Q: What does hybrid DFT (HSE06) give for a neutral palladium-on-scandium antisite in scandium palladium phosphide (ScPdP) (Pnma) (24-atom cell)?
A: The theoretical HOMO-LUMO energy gap ΔE<sub>HL</sub> is 0.000 eV.